- La2Cu2In (space group #127): DFT-r2SCAN elastic shear modulus 21.7 GPa, Young's modulus (Y) 58.2 GPa, negative ratio of transverse to axial strain 0.34, D_calc 7.11 g/cm^3, bulk modulus of elasticity 61.5 GPa, universal elastic anisotropy (AU) 0.79
- Mn2NiCuSb2 (space group #160): DFT-r2SCAN 400–700 nm absorption cross section per volume of a sphere in water in the small-particle limit 10 μm²/μm³, 700–1350 nm absorption cross section per volume of a sphere in water in the small-particle limit 10 μm²/μm³
- Ba8CuSi16 (space group #6): DFT-r2SCAN zz component of the Cu electric-field-gradient tensor in its principal axis system 10.4 ×10²¹ V/m², asymmetry parameter η of the Cu EFG tensor 0.45, magnitude of e²qQ/h at the Cu site 55.1 MHz, max. NQR freq. (Cu) 28.4 MHz
- rubidium ozonide (space group #4): DFT-r2SCAN number of electrons in occupied 4p states per Rb atom 6.0, rubidium 4p band centre (filled states only, valence band top at zero) -9.51 eV, number of electrons in occupied 2p states per O atom 4.0, oxygen 2p band centre (filled states only, valence band top at zero) -3.81 eV
- CsPaUO6 (space group #74): DFT-r2SCAN shortest U–O bond length 2.06 Å, shortest Pa–O bond length 2.14 Å, shortest Cs–O bond length 3.46 Å
- KEu2Cl6 (space group #162): r²SCAN+rVV10 chlorine 3p band centre (filled states only, Fermi level at zero) -3.06 eV
- WMo (space group #8): DFT-r2SCAN Re εr at 633 nm wavelength 3.8, imaginary relative permittivity (2nk) at 633 nm 30
- Ni2TiS3 (space group #11): r²SCAN+rVV10 Drude plasma energy ħΩ_p 1.82 eV, rms Fermi velocity ⟨v_F²⟩^(1/2) 2.26 ×10⁵ m/s, electrical resistivity times electron MFP 35.9 ×10⁻¹⁶ Ω m², minimum plasma frequency 0.52 eV, largest principal plasma frequency 2.98 eV, ρ0λ along the best axis 13.7 ×10⁻¹⁶ Ω m²
- BaAu4Bi (space group F-43m): DFT-r2SCAN CIELAB lightness L* 78, CIELAB a* 11, color parameter b* -7, C* value in CIELAB color space 13
- Pd3Ga (space group #127): DFT-r2SCAN reflectivity (450 nm) 53 %, reflectivity (550 nm) 56 %, reflectivity (633 nm) 59 %, reflectivity (650 nm) 59 %
- ScMgAl2 (space group #123): DFT-r2SCAN elastic shear modulus 65.9 GPa, Young's modulus (Y) 153 GPa, negative ratio of transverse to axial strain 0.16, D_calc 2.75 g/cm^3, bulk modulus of elasticity 75.3 GPa, universal elastic anisotropy (AU) 0.15
- Tl2CdBr2F2 (space group #139): r²SCAN + spin-orbit coupling VB spin splitting 0.00 meV, valence-band spin-splitting coefficient α 0.00 eV Å, spin splitting ΔCB 0.00 meV, conduction-band spin-splitting coefficient α 0.00 eV Å